Simulation summary

Li2TaNbO6 in R-3, +0.8% uniaxial strain along [1-100] | MACE-MPA-0 (machine-learned potential) | volume: 11.1 A^3/atom
ordered AlP0.5As0.5 in P-4m2, no. 115 | HSE06@PBE | theoretical electronic band gap: 1.91 eV
B3 zinc oxide | LDA | theoretical electronic band gap: 0.69 eV [lab value: band gap 3.27 eV (zinc blende)]
WMoGeSi3 in Pm, no. 6 | PBEsol | volume: 13.7 A^3/atom
GaB5N4As2 in P3m1, no. 156, 4 GPa | rev-vdW-DF2 | (V − V_0)/V_0: -7.067 %
Cd4SnS3Te2 in I4mm, no. 107, 0.5 GPa | PET-OMat-S (machine-learned potential) | volume: 25.0 A^3/atom
Ca2SbPO6 in Fm-3m, no. 225 | HSE06@PBE | theoretical direct band gap: 4.127 eV
CdZnSe2 in P-4m2 | PBE+D4+SOC | wavenumber of the lowest-lying optical phonon at the Brillouin zone centre (negative if imaginary): 48.31 1/cm